Simulation summary

## CuMgScZn(110) (F$\bar{4}$3m), 9.0 Å slab
LDA results
remark: doubtful: it includes the strain energy of another functional's geometry
surface energy σ: 1.40 J/m2

## La6PSb5 (C2/m), (010) surface, 6.8 Å film
LDA results
remark: doubtful: it includes the strain energy of another functional's geometry
surface energy σ: 1.12 J/m2

## AlPdTi(10$\bar{1}$0) (P6$_3$/mmc), 15.4 Å slab
PBEsol results
surface energy σ: 2.16 J/m2

## N$_2$NbY(11$\bar{2}$0) (P6$_3$/mmc), 7.9 Å slab
PET-OMat-S (machine-learned potential) results
surface energy σ: 2.05 J/m2

## GdRuSi(100) (P4/nmm), 10.4 Å slab
r2SCAN results
remark: doubtful: it includes the strain energy of another functional's geometry
surface energy σ: 1.71 J/m2

## GeMnSr(100) (P4/nmm), 6.0 Å slab
HSE06 results
remark: doubtful: it includes the strain energy of another functional's geometry
surface energy σ: 1.12 J/m2

## LiTaCoAl (F-43m), (110) surface, 8.3 Å film
HSE06 results
remark: doubtful: it includes the strain energy of another functional's geometry
surface energy σ: 2.40 J/m2

## Mo$_4$NbW(100) (Cmm2), 7.9 Å slab
PET-MAD-S 1.6 (machine-learned potential) results
surface energy σ: 3.40 J/m2